First-principles data

compound; symmetry; theory; calculated minimum direct band gap with spin-orbit coupling [eV]
La3AcZr4O14; R-3m; r2SCAN; 4.59